We ran HSE on N on O's site in amorphous In-Ga-Zn oxide (In:Ga:Zn = 10:1:1) (at an O site originally bonded to Zn at 2.03 Å, In at 2.13 Å, In at 2.16 Å, In at 2.37 Å) (remark: a learned potential made the glass; not checked against measurements, and a related check on crystals missed; a single hole may be bound too weakly; one site in one model; includes a lasting rearrangement of the glass) and found that its effective correlation energy U is -0.44 eV.

When O_i in amorphous InGaZnO₄ (at a site where it rests at charge 0 as a peroxide ion, with O bonded to Ga at 1.96 Å, Zn at 2.07 Å, In at 2.38 Å, and O bonded to Ga at 2.05 Å, Ga at 2.12 Å, In at 2.38 Å) is calculated with HSE (remark: a learned potential made the glass; not checked against measurements, and a related check on crystals missed; a single hole may be bound too weakly; one site in one model; includes a lasting rearrangement of the glass), the effective correlation energy U is -0.87 eV.